Co(0001) in P6/mmm, 11.2 Å thick film by optPBE-vdW -> surface energy 2.79 J/m²; vs experimental value: Co (Fm-3m): mean surface energy = 2.282 J/m² (high temperature, near melting point)
YPt$_2$Ge in Pnma by DFT-HSE06 -> density of states within about 0.4 eV of the Fermi level 0.280 states/eV per atom
MnCoFe$_4$Pt$_2$Pd$_2$Ni$_2$ in Pm by DFT-PBEsol -> formation energy 0.01 eV per atom
CaCu$_2$Zn$_2$ in I4/mmm, V$_{Zn}^{0}$ defect (5-fold site), simulation box of 30 atoms by r2SCAN+D3(BJ) -> density of states within about 0.4 eV of the Fermi level 0.409 states/eV per atom